Calculated properties

a free-standing (111) film of 5 cation layers cut from monoclinic (P21/c) ZrO2, with 1 H2O taken up on each face per 49 Å² cell | LDA on r²SCAN+rVV10 geometries (remark: the same calculation in r2SCAN+rVV10 missed its lab check) | surface energy (mean of both faces, relative to the crystal and free H2O at 0 K): 0.9 J/m2 | energy change from the bare film (per H2O taken up, negative if favorable): -1.981 eV
a free-standing (010) film of 4 cation layers cut from polar orthorhombic (Pca21) HfO2, polar axis c, with 2 H2O taken up on each face per 26 Å² cell | one-shot HSE06 on r²SCAN+rVV10 orbitals and geometries (remark: the same calculation in r2SCAN+rVV10 missed its lab check) | surface energy (mean of both faces, relative to the crystal and free H2O at 0 K): -0.1 J/m2 | energy change from the bare film (per H2O taken up, negative if favorable): -1.633 eV
isolated slab with 6 metal-atom layers built from bulk ferroelectric Pca21 Hf0.5Zr0.5O2 in the (100) orientation, polar axis c, Hf and Zr in alternate planes, with 1 HCl taken up on each face per 26 Å² cell | LDA on r²SCAN+rVV10 geometries (remark: not checked against measurements) | surface energy (mean of both faces, relative to the crystal and free HCl at 0 K): 0.5 J/m2 | energy relative to the bulk monoclinic (P21/c) phase and free HCl at 0 K: 175.7 meV per cation | energy of the crystal that it was cut from relative to the bulk monoclinic (P21/c) phase: 43.3 meV per cation | energy change from the bare film (per HCl taken up, negative if favorable): -2.106 eV